First-principles data

formula, symmetry, system, measured, functional, result
PbPd2Sc2, "P4/mbm, tetragonal", -, -, WC, DOS within ~0.2 eV of E_F 0.581 states/eV per atom
CrTiMoN3, P3m1, -, -, DFT (PBE), DOS within ~0.2 eV of E_F 0.460 states/eV per atom; degree of spin polarisation around E_F -21.10 %; largest atomic spin magnetic moment 2.334 Bohr magnetons
V3PbGe4, "Amm2, orthorhombic", -, -, DFT (PBE), DOS within ~0.2 eV of E_F 0.791 states/eV per atom; degree of spin polarisation around E_F 16.18 %; largest atomic spin magnetic moment 1.296 Bohr magnetons
VTaSe5, "I4mm, tetragonal", 1 GPa, -, DFT (PBE), DOS within ~0.2 eV of E_F 0.669 states/eV per atom
Fe2CoPd, P4/mmm, -3.6% biaxial strain in the (001) plane, -, RPBE, DOS within ~0.2 eV of E_F 0.880 states/eV per atom; mean magnitude of the group velocity on the Fermi surface 3.074 10⁵ m/s; degree of spin polarisation around E_F -64.46 %; largest atomic spin magnetic moment 2.846 Bohr magnetons
InP, P-6m2, -, "InP (F-43m): shear modulus = 34 GPa, Young's modulus = 86 GPa", DFT (PBEsol), DOS within ~0.2 eV of E_F 0.480 states/eV per atom; mean magnitude of the group velocity on the Fermi surface 8.675 10⁵ m/s; Hill-averaged shear modulus G_H 25.86 GPa; isotropic Young's modulus in the Voigt–Reuss–Hill (VRH) scheme 69.46 GPa; ΔE relative to the ZB phase 348.0 meV/atom
Sn2SSe2Te, "P3m1, trigonal", -, -, DFT (r2SCAN), DOS within ~0.2 eV of E_F 0.421 states/eV per atom
rocksalt zirconium nitride, -, -, -, optB88-vdW, DOS within ~0.2 eV of E_F 0.339 states/eV per atom; mean magnitude of the group velocity on the Fermi surface 10.08 10⁵ m/s
PbSiCSn, R3m, on the lattice of GeSiCSn, -, DFT (PBE), DOS within ~0.2 eV of E_F 0.281 states/eV per atom
Pt3Cu5, P2/m, -, -, DFT-LDA, DOS within ~0.2 eV of E_F 0.558 states/eV per atom
Si3GeSn2, P3m1, -, -, SCAN, DOS within ~0.2 eV of E_F 0.228 states/eV per atom
InPt2As, "Pmn21, orthorhombic", -, -, DFT (PBE), DOS within ~0.2 eV of E_F 0.287 states/eV per atom